Simulation summary

Crystal & Symmetry & System & Functional & Workfunction [eV] \\
\hline
TiRuIrAl & F-43m & (110) surface, 8.5 Å film & TASK & 4.26 \\
Hf$_3$ZnGa$_3$ & C2/m, no. 12 & (100)-oriented surface, 9.5 Å film & WC & 3.62 \\
BaIrIn2 & Cmcm & (110) surface, 12.3 Å film & LDA & 3.79 \\
Hf$_2$N & Pnnm, no. 58 & (001)-oriented surface, 4.8 Å film & HSE06 & 3.47 \\
Fe$_2$Al$_3$ & I4/mmm, no. 139 & (001)-oriented surface, 14.2 Å film & PBEsol & 3.27 \\
ScZrN$_2$ & P4/mmm, no. 123 & (110)-oriented surface, 4.5 Å film & r2SCAN+SOC & 2.03 \\
Mg$_2$RhAu & Fm$\bar{3}$m, no. 225 & (110)-oriented surface, 6.7 Å film & r2SCAN+SOC & 4.26 \\
V9Ir & C2/m & (010) surface, 6.3 Å film & PBEsol & 4.86 \\
Mg$_2$LaY$_2$ & Cmcm, no. 63 & (001)-oriented surface, 5.5 Å film & HSE12s & 3.32 \\
Sr3AgIn & - & (001) film, about 11 Å thick ({110} on the underlying tetragonal axes), with Ga for the outermost In & r2SCAN & 2.84 \\
MoGeSi & P4/nmm & (100) surface, 6.8 Å film & LDA & 4.94 \\
CoGa$_2$ & I4/mmm, no. 139 & (100)-oriented surface, 4.0 Å film & WC & 4.45 \\